HSE06 ΔSCF on r²SCAN+rVV10 geometries run on hydroxylated monoclinic HfO2(001), with 7.6 bridging OH per nm², O atom (bonded to H and C, and to Hf of the surface; donating an H bond to O) of intact adsorbed EtOH, coverage 0.95 per nm² (remark: its lab check passed, but had no case like this) finished: core-level O 1s binding energy (from the vacuum level of the adsorbate-free surface, calibrated to one measured line) = 538.55 eV, core-level O 1s binding-energy shift (relative to the substrate's own line) = 3.24 eV